| formula | case | method | remark | result |
|---|---|---|---|---|
| undercoordinated Si atom with three O neighbours near the interface in model 2 of SiO2 on Si(001) | 2.6 Å into the amorphous SiO2 from interface 1, total charge 0, reaction: Si• + NH3 → Si-NH2 + H | LC-ωPBE | one path at one site in one model; the released atom ends up bonded, not free; an end point may not be fully relaxed; a higher saddle may be missing; more than one step, with one saddle converged; not checked against measurements | apparent reaction barrier measured from the isolated neutral dangling bond and gaseous NH3 0.98 eV |
| three-coordinated Si defect (2 × Si, 1 × O neighbors) near the interface of Si(001) with Al2O3 | 0.6 Å into the Si from interface 1, the upper (001) face of Si against Al2O3, total charge 0, reaction: Si• + NH3 → Si-NH2 + H | r²SCAN+rVV10 | one path at one site in one model; the bonds that change differ from those named; the released atom ends up bonded, not free; not checked against measurements | apparent reaction barrier measured from the isolated neutral dangling bond and gaseous NH3 0.21 eV; final-state energy relative to the isolated neutral dangling bond and gas-phase NH3 -0.04 eV |
| silicon dangling bond with two N neighbors and one O neighbor, near the interface between Si(001) and Si4O5N2 | 1.9 Å into the amorphous Si4O5N2 from interface 1, total charge 0, reaction: Si• + NH3 → Si-NH2 + H | LC-ωPBE | one path at one site in one model; the bonds that change differ from those named; the released atom ends up bonded, not free; not checked against measurements | apparent reaction barrier measured from the isolated neutral dangling bond and gaseous NH3 0.59 eV; final-state energy relative to the isolated neutral dangling bond and gas-phase NH3 -0.97 eV |
| a Si dangling bond (backed by three Si) near the interface of HfO2 on Si(001) | 0.7 Å into the Si from interface 2, the lower (001) face of Si against HfO2, total charge 0, reaction: Si• + NH3 → Si-NH2 + H | RPBE | one path at one site in one model; the released atom ends up bonded, not free; more than one step, with one saddle converged; not checked against measurements | apparent reaction barrier measured from the isolated neutral dangling bond and gaseous NH3 1.21 eV |
| near-interface C dangling bond (top-layer C_Si, three C–C back bonds) in model 4 of polar-face 4H-SiC/SiO2 | 0.9 Å into the 4H-SiC from interface 1, the Si face, (0001), of 4H-SiC against SiO2, total charge 0, reaction: among the atoms of C• + NH3, a step that breaks Si-N and forms C-N | r²SCAN+rVV10 | one path at one site in one model; a more direct path may be much lower; not checked against measurements | apparent reaction barrier measured from the isolated neutral dangling bond and gaseous NH3 0.58 eV |
| unsaturated Si bond on an Si atom bonded to one Ge, one O and one Si near the interface of HfO2/SiO2 on Si0.75Ge0.25(001) with the in-plane lattice constant of Si | 0.6 Å into the Si0.75Ge0.25 from interface 1, the upper (001) face of Si0.75Ge0.25 against SiO2, total charge 0, reaction: Si• + NH3 → Si-NH2 + H | RPBE | one path at one site in one model; the bonds that change differ from those named; the released atom ends up bonded, not free; not checked against measurements | apparent reaction barrier measured from the isolated neutral dangling bond and gaseous NH3 1.04 eV |